| compound | symmetry | system | theory | remark | result |
|---|---|---|---|---|---|
| electron-induced dipolar dissociation (DD) of an isolated CaO molecule into Ca⁺ and O⁻ | - | - | PBE0-D3(BJ)//ωB97X-D3(BJ) | not checked against measurements | thermochemical threshold energy at 0 K 8.72 eV |
| wurtzite Ga0.75Sc0.25N with 12.5% La on the cation sublattice | - | fully relaxed, single Ga30Sc12La6N48 SQS | r2SCAN | not checked against measurements | static permittivity perpendicular to c (at fixed strain) 12.92; static permittivity along c (at fixed strain) 16.45 |
| gaseous Rh(NH3)⁺ | - | triplet, cation of: amminerhodium | ωB97X-D3(BJ) | - | zero-point energy 1.057 eV; lowest harmonic wavenumber 385 cm-1; highest harmonic wavenumber 3574 cm-1 |
| short-circuited SrRuO3/PbTiO3/SrRuO3 (001) capacitor with a tetragonal P4mm film and SrO-terminated electrodes | - | 17 cation planes thick, ending in TiO2, cubic perovskite SrRuO3 strained to fit the film, abrupt single-domain model, with Sn in place of all the outermost cations at its top interface, polarized away from the top interface | PBEsol on r²SCAN+rVV10 geometries | not checked against measurements; sensitive to spin; carriers spilled into the film in r2SCAN+rVV10, so barriers and fields reflect a pinned band edge, not the interface | out-of-plane electric field in the film (negative if it opposes the polarization) -3.8 MV/cm |
| hydrogenated amorphous silicon carbonitride (SiCN:H) with 39% H (modelled as Si36N22C28H54) | - | reaction Si-N + HBr → Si-Br + H-N of one molecule with one Si-N bond, at one 1.77 Å bond picked as typical, with the attacked Si bonded to 1 N and 3 C, and the leaving N to 3 Si at angles of 113° and 119° to the bond | r²SCAN on r²SCAN+rVV10 geometries | barely checked against measurements; the glass is a bond-switching model; probably about 0.2 eV too low, to judge by coupled cluster on molecules; the highest of 2 saddles | transition-state energy (relative to the free gas and the empty glass) 1.32 eV |
| the gas-phase dissociative electron attachment e⁻ + AlCl2(dmae) → AlCl(dmae)⁻ + Cl | - | dmae: 2-dimethylaminoethoxo | ωB97M-V//ωB97X-D3(BJ) | not checked against measurements | thermochemical threshold energy at 0 K 4.33 eV |
| gas-phase reaction Ti(NHEt)(NMe2)3 → Ti(NH2)(NMe2)3 + C2H4 | - | - | r²SCAN-D4//PBE0-D3(BJ) | not checked against measurements | activation enthalpy at 298 K (one step) 256.6 kJ/mol |
| dissociation AlH(acac)* → AlH* + acac* on the Al/Ni-terminated NiAl(110) surface | - | acac: acetylacetonate | RPBE//rev-vdW-DF2 | - | activation barrier from the adsorbed reactant 1.76 eV |
| perovskite SrTiO3:Ba (1 Ba_Sr per 4 f.u.) | - | (001) layer biaxially strained by -1%, P4mm space group | PBEsol | not checked against measurements; for one orientation of the dopants; its symmetry isn't settled | strain energy relative to the stress-free cell 8.2 meV per formula unit; mean in-plane stress (positive if tensile) -2.6 GPa |
| Si(111), with one OH on each top Si atom | - | etch step (*Si)3Si(OH) + HF(g) → (*Si)3SiF + H2O(g) (HF replacing OH), lateral cell area of 1.15 nm² | transition-state theory on rev-vdW-DF2//r²SCAN+rVV10 | r2SCAN+rVV10 missed its lab check on barriers | log10 of the rate of crossing the barrier in s⁻¹ (from the gas at 1 Torr, per free site, 250 °C) 1.2; log10 of the rate of crossing the barrier in s⁻¹ (from the gas at 1 Torr, per free site, 600 °C) 1.4; log10 of the rate constant of crossing the barrier in s⁻¹ (from the adsorbed state, 25 °C) -0.7; log10 of the rate constant of crossing the barrier in s⁻¹ (from the adsorbed state, 250 °C) 4.9; log10 of the rate constant of crossing the barrier in s⁻¹ (from the adsorbed state, 600 °C) 7.9 |
| amorphous In-Zn oxide (In:Zn = 1:3) | - | O atom (bonded to 3 In and 1 Zn; 2.65 Å from the defect) at interstitial H (charge +1; as a hydroxyl; nearest metals Zn at 2.4 Å, Zn at 2.4 Å, Zn at 2.4 Å, In at 2.5 Å and In at 2.7 Å) | LAK on r²SCAN geometries | such values missed their lab check; a learned potential made the glass; the sign means little, as η is near 1 | quadrupole coupling C_Q of ¹⁷O 3.29 MHz |
| amorphous oxide with a metal composition of In:Ga:Zn = 2:1:3 | - | In atom (bonded to 6 O at 2.03 to 2.37 Å), quenched structure 2, no defects | r²SCAN with semicore states | such values missed their lab check, which had only other elements; a learned potential made the glass | quadrupole coupling C_Q of ¹¹⁵In -307 MHz |
| the aqueous cleavage of the Ga-O bond of Ga(OH)2(H2O)-OSn(OH)3 (a cluster model of an oxide of In, Ga, Zn or Sn, such as IGZO or ITO) by H3PO4 | - | 3 further explicit waters, etchant at 1 mol/L, a path on which the metal first binds the new group | ωB97M-V/SMD//B3LYP-D4 | this method missed its lab check; rough, as its top isn't a saddle; the metal has fewer neighbors than in many solids, so may react far more easily than its film; the metal may hold too few waters; ωB97M-V's barriers on metals are below measured ones; forms with a further bridge, which can be much lower, were left out | Gibbs energy barrier at 25 °C (largest rise from the reactants or any minimum reached first) 42.5 kJ/mol; log10 of the Eyring rate per bond in s⁻¹ (25 °C, 1 mol/L of etchant) 5.3 |
| the gas-phase reaction CH3C(CH3)NCCH → CH3CNCCH + CH3 | - | - | rev-vdW-DF2//PBE0-D3(BJ) | not checked against measurements | reaction enthalpy at 298 K 376.4 kJ/mol |
| Ti-substituted ZrO2 (monoclinic, P21/c) with a Ti cation fraction of 6.25% | - | +3% biaxial strain relative to the polar phase's (111) plane, lowest-energy orientation for this phase, one Zr30Ti2O64 SQS cell | PBEsol | not checked against measurements | mean static permittivity (at fixed strain) 24.0; static permittivity normal to the film (at fixed strain, with its long axis at about 55° to the film's normal, its twofold axis at about 55° to the film's normal and the normal within its obtuse angle) 24.2; mean optical permittivity 5.58; lowest principal static permittivity (at fixed strain) 18.6; middle principal static permittivity (at fixed strain) 25.5; highest principal static permittivity (at fixed strain) 27.9 |
| N on O's site in amorphous InGaZnO4 (cooled at 270 K/ps) | - | at an O site originally bonded to Ga at 1.83 Å, Zn at 2.02 Å, In at 2.14 Å, In at 2.21 Å | DD-PBE0 | a learned potential made the glass; not checked against measurements, and a related check on crystals missed; one site in one model | transition level below conduction band (+1/-1) 1.66 eV; transition level above valence band (+1/-1) 1.95 eV |
| monoclinic polymorph of ZrO2 (space group P21/c) | - | epitaxial constraint: polar phase (111), biaxial strain -1%, orientation chosen by lowest energy for this phase | r²SCAN+rVV10 | the monoclinic phase is strongly distorted | volume per cation site 35.21 Å³; mean in-plane stress (positive if tensile) 0.2 GPa |
| argon–lanthanum neutral-atom pair in isolation | - | lowest state found, referenced to the free atoms | scalar-relativistic Hartree-Fock | not checked against measurements | interaction energy (0.25 Å apart) 10392.6 eV; interaction energy (0.3 Å apart) 6751.7 eV; interaction energy (0.35 Å apart) 4553.1 eV; interaction energy (0.4 Å apart) 3206.0 eV; interaction energy (0.45 Å apart) 2340.2 eV; interaction energy (0.5 Å apart) 1749.0 eV |
| boron–carbon neutral-atom pair in isolation | - | lowest state found, referenced to the free atoms | scalar-relativistic ωB97M-V | not checked against measurements | interaction energy (0.05 Å apart) 6367.8 eV; interaction energy (0.07 Å apart) 4098.9 eV; interaction energy (0.1 Å apart) 2491.6 eV; interaction energy (0.125 Å apart) 1783.8 eV; interaction energy (0.15 Å apart) 1331.1 eV; interaction energy (0.2 Å apart) 795.7 eV |
| the gas-phase dissociation SiH2(OEt)2 → SiH2(OEt) + OEt | - | - | B2GP-PLYP-D3(BJ)//ωB97X-D3(BJ) | not checked against measurements; a structure keeps a stray imaginary mode | bond dissociation energy at 0 K 5.01 eV |
| CNH2 adsorbed on Si-terminated NiSi2(111) | - | - | rev-vdW-DF2 | - | net Bader charge on the adsorbate -1.05 e; work function change on adsorption (one adsorbate per 1.15 nm²) -0.53 eV; highest harmonic wavenumber of the adsorbate 3510 cm-1 |
| Ta(CH3)3Cl2 + Si2H6 → TaH(CH3)3Cl + SiH3SiH2Cl (gas-phase ligand exchange) | - | - | PW6B95-D3(BJ)//ωB97X-D3(BJ) | not checked against measurements | reaction enthalpy at 298 K 99.1 kJ/mol |
| Pt(acac)2 adsorbed on Si-terminated PtSi(011) (axes b < a < c) | - | acac: acetylacetonate | r²SCAN+rVV10//rev-vdW-DF2 | the same calculation in rev-vdW-DF2 missed its lab check on binding energies | harmonic free energy of adsorption at 10 Pa (200 °C) -1.24 eV; harmonic free energy of adsorption at 10 Pa (300 °C) -0.95 eV; harmonic free energy of adsorption at 10 Pa (400 °C) -0.67 eV |
| molecular O2 trapped interstitially in an amorphous In/Ga/Zn oxide, In:Ga:Zn = 1:4:1 | - | void-adjacent site whose q = 0 configuration is triplet O2 with neither O metal-bound | HISS | a learned potential made the glass; not checked against measurements, and a related check on crystals missed; one site in one model | transition level below conduction band (0/-2) 1.15 eV; transition level below conduction band (0/-1) 1.14 eV; transition level below conduction band (-1/-2) 1.16 eV |
| bare Cu2O(111) surface | - | ordered monolayer of the alcohol C10H5F17O (R-OH → RO* + H*, R = 1H,1H,2H,2H-perfluorodecyl, H* on a surface anion), Γ = 3.23 molecules nm⁻², 1/cell | rev-vdW-DF2 | not checked against measurements; a non-stoichiometric surface may be more stable; protons moved, so the layer isn't quite the equation's product; includes a rearrangement of the surface | reaction energy per molecule (from the uncoated surface and the gas, negative if favourable) -1.87 eV; reaction energy per area (from the uncoated surface and the gas, negative if favourable) -6.0 eV/nm² |
| gas-phase H⁺ formation via e⁻ + RuH → Ru + H⁺ + 2e⁻ | - | - | CCSD(T)//ωB97X-D3(BJ) | not checked against measurements; an atom's spin-orbit lowering may be too small | thermochemical threshold energy at 0 K 16.23 eV |
| clean tungsten (110) surface | - | reaction Mo(NtBu)2(NMe2)2 → Mo(NtBu)(NMe2)2* + NtBu* (Mo(NtBu)2(NMe2)2 = bis(tert-butylimido)bis(dimethylamido)molybdenum) at a full inhibitor layer of ethanol (bound by EtOH → C2H5O* + ½ H2; 6.7 per nm²), less one molecule per cell,, supercell area 1.48 nm², p_gas = 10 Pa | transition-state theory on rev-vdW-DF2//r²SCAN+rVV10 | not checked against measurements; from a constrained structure, not a true saddle; its electronic state is in doubt; the reference layer relaxed to a lower form; with estimated vibrations | log10 of the rate constant of the reaction from the adsorbed state in s⁻¹ (250 °C) -49.0 |
| Mo(NMe2)4 adsorbed on amorphous SiO2 with 4.1 F per nm² | - | intact molecule, surface coverage 0.69 nm^-2 | r²SCAN+rVV10 | one small patch, and a learned potential made the glass; the surface is metastable, as it has a lower form; at best metastable, as a reacted form is lower in r2SCAN+rVV10 | net Bader charge on the adsorbate 0.10 e; vacuum level shift on adsorption -1.28 eV |
| MoO2Cl2* dissociation to MoO2Cl* + Cl* over Si-precovered, Si-terminated tetragonal MoSi2(112) (16.9 adatoms/nm²) | - | simulation cell of 1.24 nm² in the surface plane | harmonic transition-state theory on rev-vdW-DF2 | this method missed its lab check on clean surfaces' barriers; the surface itself rearranges; the layer rearranges into a lower form than its reference; the layer has a lower arrangement that the search missed; counts from the reactant's rearranged layer; may be too fast, as any rise to the separated fragments isn't counted | log10 of the forward rate constant in s⁻¹ (200 °C) 9.1; log10 of the forward rate constant in s⁻¹ (300 °C) 9.7; log10 of the forward rate constant in s⁻¹ (400 °C) 10.1 |
| gaseous GeCl3(OMe)⁻ | - | doublet, anion of: trichloro(methoxy)germane | ωB97X-D3(BJ) | - | largest Cl-Ge-O angle 101 degrees |
| gas-phase reaction BiH2Et → BiH + C2H6 | - | - | transition-state theory on r²SCAN-D4//PBE0-D3(BJ) | not checked against measurements; a structure keeps a stray imaginary mode; the products need a change of spin | log10 of the high-pressure rate constant in s⁻¹ (200 °C) -2.1; log10 of the high-pressure rate constant in s⁻¹ (300 °C) 0.6; log10 of the high-pressure rate constant in s⁻¹ (400 °C) 2.6 |
| Ti5Si3 (pentatitanium trisilicide) | P6_3/mcm, no. 193 | silicon monovacancy (VSi) | PBEsol + dilute-defect thermodynamics | the same calculation in r2SCAN missed its lab check on diffusion in compounds | effective (Arrhenius) formation energy at 300 °C (stoichiometric crystal) 2.16 eV; effective (Arrhenius) formation energy at 300 °C (0.2 at.% excess Si) 3.61 eV; effective (Arrhenius) formation energy at 300 °C (0.2 at.% excess Ti) 1.26 eV |